Calculated properties

WC-type MoN in P-6m2, +2.4% [11-20]/[0001] shear strain; LDA; frequency of the lowest Γ-point optical mode (negative values denote imaginary frequencies) 490.9 cm⁻¹
Mn3FeNi2 in P4/mmm, +3% equibiaxial strain in (110); SevenNet-l3i5 (machine-learned potential); frequency of the lowest Γ-point optical mode (negative values denote imaginary frequencies) 108.5 cm⁻¹
PbF4 in I41/amd; r²SCAN; frequency of the lowest Γ-point optical mode (negative values denote imaginary frequencies) 78.97 cm⁻¹; direction-averaged optical dielectric constant 3.052; long-wavelength index of refraction (isotropic average) 1.747
BaIrGe in P4/nmm, -3% equibiaxial strain in (001); SevenNet-0 (machine-learned potential); frequency of the lowest Γ-point optical mode (negative values denote imaginary frequencies) 33.32 cm⁻¹
ScNi5 in Cmmm; r²SCAN; frequency of the lowest Γ-point optical mode (negative values denote imaginary frequencies) 149.2 cm⁻¹
Pb2STe in Pmn21; r2SCAN+rVV10; frequency of the lowest Γ-point optical mode (negative values denote imaginary frequencies) 24.19 cm⁻¹
TaV3P2 in I4mm; r²SCAN; frequency of the lowest Γ-point optical mode (negative values denote imaginary frequencies) 124.9 cm⁻¹
PbTe2 in I4/mcm; PBEsol; frequency of the lowest Γ-point optical mode (negative values denote imaginary frequencies) -30.00 cm⁻¹
SrHOI in P63mc, -3% equibiaxial strain in (0001); r2SCAN+D4; frequency of the lowest Γ-point optical mode (negative values denote imaginary frequencies) 32.54 cm⁻¹; direction-averaged optical dielectric constant 3.383; long-wavelength index of refraction (isotropic average) 1.839; optical anisotropy Δn (ne − no) -0.013
TaNbSi2P2 in P4mm; PET-OMAD-S (machine-learned potential); frequency of the lowest Γ-point optical mode (negative values denote imaginary frequencies) 130.4 cm⁻¹
CaCuTeF in P4/nmm, -0.75% equibiaxial strain in (001); PBEsol+SOC; frequency of the lowest Γ-point optical mode (negative values denote imaginary frequencies) 46.39 cm⁻¹
TaNi in P21/m; r²SCAN; frequency of the lowest Γ-point optical mode (negative values denote imaginary frequencies) 77.81 cm⁻¹
SrI2 in P-62m; PBEsol; frequency of the lowest Γ-point optical mode (negative values denote imaginary frequencies) 30.28 cm⁻¹; direction-averaged optical dielectric constant 4.812; long-wavelength index of refraction (isotropic average) 2.194; optical anisotropy Δn (ne − no) -0.026; vs experimental value: SrI2 (Pbca): refractive index 2.05 (at 435 nm, Eu-doped)
CdRhPdZn in F-43m, on the lattice of MgRhPdZn; PET-MAD-S 1.6 (machine-learned potential); frequency of the lowest Γ-point optical mode (negative values denote imaginary frequencies) 174.8 cm⁻¹
HgMg3Se3Te in P3m1, +2.4% biaxial strain parallel to (11-20), zero out-of-plane strain; HSE06; frequency of the lowest Γ-point optical mode (negative values denote imaginary frequencies) 28.26 cm⁻¹
FeRuRhGe in F-43m; HSE06; frequency of the lowest Γ-point optical mode (negative values denote imaginary frequencies) 199.7 cm⁻¹
TaMo5 in P2/m; CHGNet 0.3.0 (machine-learned potential); frequency of the lowest Γ-point optical mode (negative values denote imaginary frequencies) 62.77 cm⁻¹
LaNbO4 in I41/a, -3% uniaxial strain along [001]; r²SCAN; frequency of the lowest Γ-point optical mode (negative values denote imaginary frequencies) 94.45 cm⁻¹; direction-averaged optical dielectric constant 4.389; long-wavelength index of refraction (isotropic average) 2.095; optical anisotropy Δn (ne − no) -0.059; vs experimental value: unstrained LaNbO4 (C2/c): refractive index 2.2 (at 589 nm, greatest principal value)
PtRhB2 in I-4m2, at 3 GPa; PET-MAD-S 1.6 (machine-learned potential); frequency of the lowest Γ-point optical mode (negative values denote imaginary frequencies) 130.7 cm⁻¹
Cu2GaBiO6 in R3; r²SCAN; frequency of the lowest Γ-point optical mode (negative values denote imaginary frequencies) 30.26 cm⁻¹
WAlO4 in Cmmm; MACE-MPA-0 (machine-learned potential) (remark: doubtful: it relaxed to a cell whose proportions differ from the given one's by over 8%); frequency of the lowest Γ-point optical mode (negative values denote imaginary frequencies) 148.0 cm⁻¹
Ba2HgO2Br2 in C2/m, -1.2% uniaxial deformation along [001]; r2SCAN+D4; frequency of the lowest Γ-point optical mode (negative values denote imaginary frequencies) 65.65 cm⁻¹; direction-averaged optical dielectric constant 3.665; long-wavelength index of refraction (isotropic average) 1.914
Heusler FeCo2Ge; SevenNet-0 (machine-learned potential); frequency of the lowest Γ-point optical mode (negative values denote imaginary frequencies) 71.75 cm⁻¹
Ni6InSb in P-6m2; SevenNet-l3i5 (machine-learned potential); frequency of the lowest Γ-point optical mode (negative values denote imaginary frequencies) 82.06 cm⁻¹